Computed values

DFT-LDA predicts that InAl4GaN6 (space group P3m1) (+1% biaxial strain in the (10-10) plane) has a hole mass (harmonic mean over directions) of 0.754 m_e, an energy relative to the unstrained cell of 2.553 meV/atom and a mean in-plane stress, positive in tension of 3.786 GPa. r2SCAN meta-GGA predicts that CdZn3O4 (space group I-42m) (on the lattice of MgZn3O4) has a hole mass (harmonic mean over directions) of 0.411 m_e. r2SCAN meta-GGA predicts that wurtzite-derived ZnSiN2 (10 GPa) has a hole mass (harmonic mean over directions) of 1.191 m_e. DFT-LDA gives Sc3InAl2N6 (space group Cm, No. 8) ((001) biaxial strain, ε = +1.5%) a hole mass (harmonic mean over directions) of 0.624 m_e. DFT (PBE) gives Sc2SiO5 (space group Cmc2_1, No. 36) (remark: doubtful) a hole mass (harmonic mean over directions) of 3.663 m_e. DFT (PBEsol) predicts that Al2AsSb (space group R3m) has a hole mass (harmonic mean over directions) of 0.219 m_e, a shear modulus (Hill average) of 32.93 GPa, a Young's modulus (Hill average) of 83.71 GPa, an elastic constant C11 of 109.8 GPa and an elastic constant C12 of 37.90 GPa. vdW-DF-cx predicts that ordered GeS0.25Se0.75 (space group Pm, No. 6) (remark: doubtful) has a hole mass (harmonic mean over directions) of 0.408 m_e. DFT-LDA gives PbGeO2 (space group Cm) (at 4 GPa) a hole mass (harmonic mean over directions) of 2.292 m_e. WC gives Ca2TiSnO6 (space group P4/mmm, No. 123) (remark: doubtful) a hole mass (harmonic mean over directions) of 1.162 m_e. AM05 gives AgLi3H8N4 (space group I-4) (remark: doubtful) a hole mass (harmonic mean over directions) of 2.507 m_e. PW91 predicts that LiScCoH5 (space group P4/nmm, No. 129) (remark: doubtful: the gap is so narrow that the bands may be inverted) has a hole mass (harmonic mean over directions) of 0.525 m_e. DFT (PBE) predicts that SnSi3CGe3 (space group Cm, No. 8) (remark: doubtful: the gap is so narrow that the bands may be inverted) has a hole mass (harmonic mean over directions) of 0.175 m_e. DFT (PBEsol) gives a two-dimensional structure of HfSn3Se6S2 (in-plane εxx = εyy = +0.75%) (remark: doubtful: the gap is so narrow that the bands may be inverted) a hole mass (harmonic mean over directions) of 0.450 m_e. DFT (PBE) gives Li2PbTiO4 (space group I-4m2, No. 119) (2 GPa) a hole mass (harmonic mean over directions) of 0.701 m_e. r2SCAN meta-GGA predicts that Mg5Zn2O7 (space group C2/m, No. 12) has a hole mass (harmonic mean over directions) of 2.086 m_e. PW91 gives Zn2InAl3O8 (space group Cm, No. 8) (uniaxial strain ε = +2% along [100]) a hole mass (harmonic mean over directions) of 2.029 m_e. DFT (PBE) predicts that monoclinic HfO2 (space group P21/c) (remark: doubtful) has a hole mass (harmonic mean over directions) of 2.491 m_e. optB88-vdW predicts that Pb2ZrSnO6 (space group P4mm, No. 99) has a hole mass (harmonic mean over directions) of 1.157 m_e. DFT (PBEsol) predicts that a sheet of PtS2 (remark: doubtful) has a hole mass (harmonic mean over directions) of 0.737 m_e. r²SCAN+rVV10 predicts that CdZrO2Br2 (space group P4mm, No. 99) (2 GPa) has a hole mass (harmonic mean over directions) of 1.552 m_e. WC gives Cd2Sc2InGaO8 (space group C2/m, No. 12) ((010) biaxial strain, ε = -2%) a hole mass (harmonic mean over directions) of 1.432 m_e. mBJ predicts that YInAlN3 (space group P21) (remark: doubtful) has a hole mass (harmonic mean over directions) of 2.056 m_e. r2SCAN meta-GGA predicts that Sc2O3 (space group Pbcn, No. 60) has a hole mass (harmonic mean over directions) of 1.386 m_e. DFT (PBEsol) predicts that SnGeSi2O8 (space group C2/m, No. 12) has a hole mass (harmonic mean over directions) of 1.302 m_e, a shear modulus (Hill average) of 146.2 GPa, a Young's modulus (Hill average) of 367.3 GPa, a Poisson's ratio (Hill average) of 0.256 and a longitudinal speed of sound in a polycrystal of 8.919 km/s.